| formula | symmetry | system | theory | result |
|---|---|---|---|---|
| Ba3In2Bi4 intermetallic | C2/m | (0 1 0) face, film 7.4 angstroms in thickness | DFT-r2SCAN | electron affinity 3.09 eV |
| TaVGe (tantalum vanadium germanide) | P4/nmm | Ge_{V} (q = 0), relative to the pure elements, supercell of 24 atoms | DFT-PBEsol | defect formation energy 1.32 eV |